Calculated properties

Q: What does DFT-HSE06 give for the (110) face of Ba2SrCa (P4mm) (13.5 Å film) (remark: doubtful: it includes the strain energy of another functional's geometry)?
A: The E_surf is 0.4 J/m2.

Task: estimate the r2SCAN+D3(BJ)-ATM result for the (11-20) face of Sr3SSe2 (P-3m1) (8.7 Å film).
Answer: E_surf 0.9 J/m2

Q: What does optPBE-vdW give for the (100) face of InGa2As2Sb (I-4m2) (6.3 Å film) (remark: doubtful: it includes the strain energy of another functional's geometry)?
A: The E_surf is 0.6 J/m2.

Task: estimate the r2SCAN+SOC result for the (11-20) surface of KLi2AcBi2 (P-3m1) (9.8 Å film) (remark: doubtful: it includes the strain energy of another functional's geometry).
Answer: E_surf 0.6 J/m2

Q: What does MACE-MPA-0 (machine-learned potential) give for the (11-20) face of TaVMoC2 (R3m) (9.1 Å film)?
A: The E_surf is 2.8 J/m2.

Q: What does DFT-r2SCAN give for the (100) face of Na2Fe2OSe2 (I4/mmm) (8.0 Å film)?
A: The E_surf is 0.6 J/m2.

Task: estimate the DFT-PBEsol result for the (100) face of trirutile-type Li2GeF6 (9.2 Å film).
Answer: E_surf 0.8 J/m2

Task: estimate the PET-OMat-S (machine-learned potential) result for the (100) surface of NiCu3 (I4/mmm) (3.6 Å film).
Answer: E_surf 1.8 J/m2

Task: estimate the DFT-r2SCAN result for the (001) face of SbP5 (P21/m) (16.3 Å film).
Answer: E_surf 0.4 J/m2

Q: What does DFT-PBEsol give for the (11-20) face of BaSrPdAl (R3m) (8.8 Å film)?
A: The E_surf is 0.6 J/m2.

Task: estimate the DFT-PBEsol result for the (100) surface of Nb8Ir (I4/mmm) (4.8 Å film).
Answer: E_surf 2.9 J/m2

Q: What does r2SCAN+SOC give for the (001) face of Nb3N (Pnma) (8.1 Å film)?
A: The E_surf is 2.7 J/m2.

Task: estimate the MACE-MPA-0 (machine-learned potential) result for the (110) face of fergusonite GdTaO4 (C2/c) (14.4 Å film).
Answer: E_surf 1.1 J/m2

Q: What does r2SCAN+rVV10 give for the (100) face of LuScO3 (Pnma) (5.6 Å film)?
A: The E_surf is 1.7 J/m2.

Q: What does DFT (LDA) give for the (10-10) face of HfPtAl (P-62m) (18.4 Å film) (remark: doubtful: it includes the strain energy of another functional's geometry)?
A: The E_surf is 2.4 J/m2.

Task: estimate the DFT-PBEsol result for the (001) face of GeSiO4 (P21/c) (9.4 Å film).
Answer: E_surf 1.8 J/m2